First-principles data

At the LDA on rescaled PBEsol geometries level, the (0 1 -1 11) surface of Ti [P63/mmc] (unreconstructed, vicinal to (0001)) (remark: not checked against measurements) shows a work function of 4.3 eV.